Computed values

wurtzite AlN (P6_3mc, hexagonal), iron incorporated on the aluminum sublattice, charge -1, spin 2, about Cs symmetry, nucleus: Al with 4 N at 1.84 to 1.91 Å, 3.09 Å from the atom with the most spin
functional: r2SCAN on HSE06 geometries
remark: the isotropic part lacks core polarization
a_iso(²⁷Al): 2.27 MHz
²⁷Al anisotropic hyperfine constant b (A∥ = a + 2b): 0.62 MHz

corundum (Al2O3), interstitial rhodium, charge +2, spin 1/2, about Ci symmetry, nucleus: Al with 6 O at 1.81 to 2.08 Å, 2.86 Å from the atom with the most spin, mean of 2 alike
functional: DD-PBE0 on HSE06 geometries
remark: the isotropic part lacks core polarization
a_iso(²⁷Al): -1.78 MHz
²⁷Al anisotropic hyperfine constant b (A∥ = a + 2b): 0.62 MHz